Simulation summary

Pb3Se2Te (space group P-3m1) by r²SCAN+rVV10 (remark: doubtful: it includes the strain energy of another functional's geometry) → heat of formation -0.6 eV/atom